Simulation summary

Formula; Space group; System; Theory; Calculated energy gap [eV]
(110)-oriented Mg5Hf3 surface; P4/mmm; thickness t = 8.8 Å; HSEsol; 0.00
Ba2MgP2; Cmc21; (100) surface, 4.4 Å film; HISS; 1.69
CdSbO2Cl; P21/m; -; HSE06 hybrid DFT; 3.42
CuNiO2; -; (100) film, ≈7-Å-thick layer with the outermost Cu substituted by Ag, indices in the ordered crystal's lattice basis; BEEF-vdW; 0.00
Sr2PtCd3Al4; P-4m2; -; r2SCAN+SOC; 0.00
Al2BNP2; Cm; -; HSE06 hybrid DFT; 0.97
GeSeO; P31; -; DD-RSH-CAM; 3.05
(11-20)-oriented LaTlSeTe surface; R3m; thickness t = 8.9 Å; HSE06 hybrid DFT; 2.24